- Mg6GaSn2 in No. 71: DFT-r2SCAN d_NN(Mg–Ga) 2.77 Å, d_NN(Mg–Sn) 2.92 Å
- LaPd8Cu4 in I4/mmm: DFT-r2SCAN shortest Cu–Cu bond length 2.50 Å, d_NN(Pd–Cu) 2.56 Å, d_NN(La–Pd) 3.10 Å
- SrPb4Se5 in No. 71: r²SCAN+rVV10 d_NN(Pb–Se) 3.07 Å, d_NN(Sr–Se) 3.08 Å
- Sr5PbSe6 in No. 12: r²SCAN+rVV10 d_NN(Pb–Se) 3.11 Å, d_NN(Sr–Se) 3.11 Å